r²SCAN gives CuLa3GeS7 (space group No. 173) a hole eff. mass (directional harmonic avg.) of 1.341 m_0. r²SCAN predicts that GeSi5 (space group No. 13) (+2% equibiaxial strain in (001)) has a hole eff. mass (directional harmonic avg.) of 0.196 m_0, an energy relative to the unstrained structure of 8.757 meV per atom and a mean in-plane normal stress in the tension-positive convention of 3.331 GPa. LDA predicts that AgBC4As4 (space group P-43m) has a hole eff. mass (directional harmonic avg.) of 2.240 m_0. WC predicts that TcRb3O4 (space group No. 121) (+2% uniaxial strain parallel to [100]) (remark: doubtful) has a hole eff. mass (directional harmonic avg.) of 5.715 m_0.